Calculated properties

According to DD-PBE0 on HSE06 geometries, the complex formed by interstitial Li and B replacing Si in alpha-quartz SiO₂ (P3₂21) (charge -1, spin 1/2, about C1 symmetry, nucleus: Si with 4 O at 1.60 to 1.63 Å, 3.17 Å from the atom with the most spin) (remark: this charge is never the stable one) has a Voronoi atomic spin population ρ of 0.012 electrons.
According to r2SCAN ΔSCF, an In atom (with a share of the trapped electrons; neighbours O at 2.16, 2.16, 2.19 and 2.33 Å; nearest metal In at 2.93 Å; 1.87 Å from the defect) at an O vacancy (charge 0; the missing O was bonded to 3 In; nearest metals In at 1.5 Å, In at 1.9 Å, In at 2.7 Å, In at 2.8 Å and Zn at 2.9 Å) in amorphous In-Zn oxide (In:Zn = 5:1) (remark: not checked against measurements; a learned potential made the glass) has an In 3d core-level shift (CLS) from the mean In binding energy in the pristine film of -0.07 eV.
According to DFT-r2SCAN, an O atom (bonded to 1 Ga and 3 Zn; 2.82 Å from the defect) at an O vacancy holding two H (charge +2; as one H on metal and a hydroxyl; the missing O was bonded to 2 Ga and 1 Zn; nearest metals Ga at 1.7 Å, Zn at 2.0 Å, Ga at 2.9 Å, Zn at 3.0 Å and Ga at 3.3 Å) in amorphous ternary oxide containing gallium and zinc in a mole ratio of 1 to 5 (remark: such values missed their lab check; a learned potential made the glass) has a ¹⁷O NMR quadrupolar coupling parameter C_Q of -3.15 MHz and a quadrupolar asymmetry parameter ηQ of 0.26.
At the DD-r2SCAN + one-dimensional multiphonon theory with HSE06 coupling level, Re replacing Al in wurtzite AlN (net spin 1 μB at charge +3 and 2 μB at charge +2) (remark: from an extrapolated curve; other routes probably dominate; the repulsion is overstated; such values missed their lab check badly, and real capture can be far faster) shows a hole capture cross-section σp at room temperature via direct multiphonon emission, defect charge q = +2 before capture of 2.2e-24 cm².
According to r2SCAN+rVV10, a w-Al₀.₆₇Sc₀.₃₃N(0001) capacitor (Pt(111) electrodes, shorted, V = 0) (8 cation planes thick, ordered alloy with zigzag chains of the rarer cation, fcc Pt strained to fit the film, single domain, with 1/3 O added for each outermost cation at its top interface) (remark: not checked against measurements; an interface reacted; such voltages were far off in lab checks, mostly with the wrong sign) has an internal bias voltage at zero displacement field (top minus bottom electron barrier height) of -0.72 V.
According to DFT-HSE06, interstitial vanadium in zinc-blende Si₀.₅Ge₀.₅ (an ordered alloy, charge +2, spin 3/2, about Td symmetry, nucleus: V with 4 Si at 2.51 Å and 6 Ge at 2.81 to 2.82 Å, part of the defect and with the most spin) (remark: transition-metal guests' couplings missed their lab check; the orbital term is left out, and may be large) has a weakest principal component of the vanadium-51 hyperfine coupling of -68.8 MHz, a middle ⁵¹V HFC tensor eigenvalue (sorted by absolute value) of -68.8 MHz, a ⁵¹V HFC tensor eigenvalue with the largest absolute value of -68.8 MHz and a core-polarization contribution to the isotropic ⁵¹V hyperfine coupling constant of -196 MHz.
According to r2SCAN+rVV10, the reaction Hf* + 4 F* + 3 NH3(g) → Hf vacancy + HfF(NH2)3(g) + 3 HF(g) at a top Hf atom (originally bonded to 6 F; already out on the surface, 6.3 Å from its lattice site) on fluorinated m-HfO₂(1̄11) with 18.3 F/nm² (in a rebuilt form of the surface, 1.31 nm² cell) (remark: this method missed its lab check on which materials etch; the surface has many rebuilt forms, and lower ones may exist; the surface is metastable, as it has a lower form) has an overall reaction energy, normalized per atom removed of 6.27 eV.
According to DD-r2SCAN, the complex formed by a vacancy on the Si sublattice and As replacing Si in 4H-SiC (on the hexagonal site of Si and the quasi-cubic site of Si, net spin 2 μB at charge +1 and 3 μB at charge 0, in a metastable form at charge +1) (remark: the same atoms are lower as another defect; may be a broken-symmetry spin state; the spin is unsure; such values missed their lab check) has a vertical photoluminescence energy for electron capture at charge +1 of 2.29 eV, a vertical photoionisation energy for electron release from charge state 0 of 2.86 eV, a vertical PL energy, valence band hole captured by the defect at q = 0 of 0.64 eV and a vertical excitation energy from the VBM to the defect level, initial charge state +1 of 1.21 eV.
At the DFT-r2SCAN level, an O atom (bonded to 2 Ga and 1 Zn; 3.77 Å from the defect) at an O vacancy (charge 0; the missing O was bonded to 2 Ga and 1 Zn; nearest metals Ga at 1.5 Å, Ga at 1.6 Å, Zn at 2.4 Å, Zn at 3.1 Å and Ga at 3.2 Å) in amorphous Ga-Zn oxide (Ga:Zn = 2:1) (remark: not checked against measurements; a learned potential made the glass; with the core hole its sign may differ) shows an initial-state O 1s binding energy relative to the average for oxygen in the defect-free film of 0.53 eV and a ΔEB(O 1s, initial state) with respect to the same site in the defect-free cell of 0.22 eV.
At the PBEsol on rescaled r2SCAN geometries level, Cl trapped at a vacancy of N in VN (P-6m2) (Cl next to 6 V and 8 N, including the vacancy's formation, Cl taken from HCl with release of H2, removed N referred to the pure element) (remark: not checked against measurements) shows an E_sol (no ZPE) of 4.97 eV and a ΔE_sol (with r2SCAN ZPE correction) of 5.01 eV.
At the DD-r2SCAN level, the complex formed by interstitial H and N replacing O in β-Ga₂O₃ (on the O site with 3 Ga neighbours at a mean 1.91 Å, net spin 1 μB at charge +3 and 0 μB at charge +2, in a metastable form at charge +2) (remark: the pair isn't bound at some charges; the host also self-traps holes; such values missed their lab check) shows a vertical PL energy, valence band hole captured by the defect at q = +2 of 0.75 eV and a vertical excitation energy from the VBM to the defect level, initial charge state +3 of 4.25 eV.
According to a mean-field microkinetic model on RPBE//rev-vdW-DF2 (worse than guessing on published processes), thermal ALD of NiSi on Ni/Si-terminated NiSi(010) (axes b < a < c) from NiCp(NO), then Si3H8 (doses: 10 Pa for 2 s then 100 Pa for 10 s, with 5 s purges) (remark: this model missed its lab check; growth from the precursor alone may be false; the model has no sink for the precursor's carbon, so any that stays limits growth; no growth of NiSi, with solid Si3N4 favoured; that may be false, as this functional puts deposition too far uphill) has a net Ni loading per cycle at T = 100 °C of 0.00 atoms/nm², a net Si loading per cycle at T = 100 °C of 0.013 atoms/nm², a net Ni loading per cycle at T = 300 °C of 0.00 atoms/nm² and a net Si loading per cycle at T = 300 °C of 0.00 atoms/nm².
At the TASK level, interstitial H near the interface of amorphous Al2O3 on amorphous SiO2 (1.5 Å into the amorphous Al2O3 from interface 1, bonded to 1 O at charge +1, bonded to 2 Al at charge -1) (remark: one site in one model; its depth differs with its charge; the same calculation in HSE06 missed its lab check) shows a defect level (+1/-1) above EV of a-Al₂O₃ of 3.13 eV.
According to PBEsol (partly with r2SCAN force constants) + T-matrix and Boltzmann transport, P on O's site in ZnInGaO4 (R3m) (ordered model, (3 Ga + 1 Zn)-coordinated O site, charge +1, P relaxed off the site, no free-carrier scattering, 1e20 defects/cm³) (remark: the same calculation in r2SCAN missed its lab check on dopants that give free carriers; the defect's scattering is probably a little low; the real, disordered material conducts heat much less well) has a c-axis lattice thermal conductivity κL at room temperature of 13.7 W/(m·K).
According to r2SCAN+rVV10, polar orthorhombic (Pca21) HfO₂ with Gd on 6.25% of the cation sites and compensating vacancies on 1.56% of the O sites ((111) film at -3% biaxial strain, one quasi-random Hf30Gd2O63 cell, uniform polarization reversal with the polar and spacer layers swapping roles) has an average relative displacement of anions and cations on polarization reversal of 0.575 angstrom and an anion effective charge Z_eff averaged over its displacement of -1.96 e.
At the rev-vdW-DF2 level, the reaction Co(tmeda)Cl2* → Co(tmeda)Cl* + Cl* on Co/Si-terminated CoSi(100) precovered with 3.8 I per nm² (1.56 nm² cell, tmeda: tetramethylethylenediamine) (remark: this method missed its lab check on clean surfaces' barriers; the search may have missed a lower arrangement of the layer; the clean surface was searched harder than the layer; it binds differently on the clean surface) shows a TS energy shift, covered minus clean surface, gas-referenced of 1.41 eV.